{"formula": "CC(O)CHCO* dissociation into OCCHCO* and C* on Rh(100)", "xc": "RPBE//rev-vdW-DF2", "activation barrier from the adsorbed reactant [eV]": 0.90}
{"formula": "H interstitial in amorphous SnO₂", "case": "156-atom sample no. 4", "xc": "HSE06 + transition-state theory with r2SCAN prefactors", "remark": "a learned potential made the glass; the activation energy is too high, to judge by measurements on In-Ga-Zn oxides", "activation energy of the defect's diffusivity (charge +1, 100 to 400 °C) [eV]": 1.20, "log10 of the diffusivity's Arrhenius prefactor in cm²/s (charge +1, 100 to 400 °C)": -1.8}
{"formula": "initially adsorbate-free Cu(111) slab with I added at an areal density of 6.1 nm⁻²", "case": "recoil ejection of CuI from the surface, kick along the outward normal to the group CuI as a whole with ligands that it shared with its neighbours, which has 9 Cu-Cu and 2 I-Cu bonds to the surface and whose Cu lies 2.22 Å below the highest atom, 0.66 nm² cell at 0 K, one trajectory after a recoil of 5.973 eV", "xc": "r2SCAN molecular dynamics", "kinetic energy of the CuI along the normal (at 23.03 fs) [eV]": 5.38, "kinetic energy of the CuI along the normal (at 46.46 fs) [eV]": 4.63, "kinetic energy of the CuI along the normal (at 66.68 fs) [eV]": 4.05, "kinetic energy of the CuI along the normal (at 92.21 fs) [eV]": 3.36, "kinetic energy of the CuI along the normal (at 125.94 fs) [eV]": 2.65, "kinetic energy of the CuI along the normal (at 153.1 fs) [eV]": 2.26}
{"formula": "α-quartz SiO₂", "sg": "P3₂21", "case": "C–S complex (C_Si–S_O), charge -1, spin 1/2, about C1 symmetry, nucleus: Si with 4 O at 1.61 to 1.63 Å, 2.62 Å from the atom with the most spin", "xc": "HSE06", "remark": "a lower, rearranged state exists; the isotropic part lacks core polarization", "principal ²⁹Si hyperfine value (smallest in size) [MHz]": -4.14, "principal ²⁹Si hyperfine value (middle in size) [MHz]": -4.41, "principal ²⁹Si hyperfine value (largest in size) [MHz]": -9.18}